Task: estimate the DFT-PBEsol result for ZnHgS2 [Pmn21].
Answer: volume 23.1 Å³ per atom

Task: estimate the DFT (LDA) result for Mg$_2$Hg$_2$Se$_3$Te [R3m] ((11$\bar{2}$0) plane strained biaxially by +2%, remaining dimensions unchanged).
Answer: computed band gap 0.00 eV

Q: What does DFT-PBEsol give for CdAu$_2$Al [P4/mmm]?
A: The elastic constant C13 is 117.1 GPa, the elastic constant C33 is 189.6 GPa, the elastic constant C44 is 41.57 GPa, the Poisson's ratio (Hill average) is 0.422, the longitudinal speed of sound in a polycrystal is 3.415 km/s and the transverse speed of sound in a polycrystal is 1.253 km/s.

Q: What does DFT (r2SCAN) give for CaCdBr$_2$ [R$\bar{3}$m] (remark: doubtful: two programs disagree under PBEsol)?
A: The volume is 42.0 Å³ per atom.

Task: estimate the DFT-PBEsol result for BaPb$_2$V$_6$O$_{18}$ [C2] (shear strain of +1.5% between the [001] and [010] directions) (remark: without LO-TO splitting).
Answer: highest zone-center phonon 965 cm⁻¹

Q: What does rev-vdW-DF2 give for Hf2ZrSe4Te2 [P3m1] (at 1 GPa)?
A: The volume is 25.8 Å³ per atom.

Task: estimate the TPSS result for HfAl$_5$ [Cmmm] (under uniaxial strain of -1% in the [001] direction).
Answer: volume 16.7 Å³ per atom

Task: estimate the HISS result for MnCd$_3$Se$_4$ [P$\bar{4}$2m].
Answer: computed band gap 2.23 eV

Task: estimate the SevenNet-0 (machine-learned potential) result for CsLaTl2I6 [R3].
Answer: bulk modulus 9 GPa

Q: What does DFT (r2SCAN) give for Cu$_2$ZrP$_2$ [P$\bar{3}$m1]?
A: The lowest optical phonon at the zone centre (negative if imaginary) is 107.6 cm⁻¹.

Task: estimate the DFT-PBEsol result for ordered Mg$_{0.75}$Zn$_{0.25}$O [R$\bar{3}$m] (remark: without LO-TO splitting).
Answer: highest zone-center phonon 649 cm⁻¹

Task: estimate the vdW-DF2 result for Bi$_2$SbS [R$\bar{3}$m] (remark: without LO-TO splitting).
Answer: highest zone-center phonon 141 cm⁻¹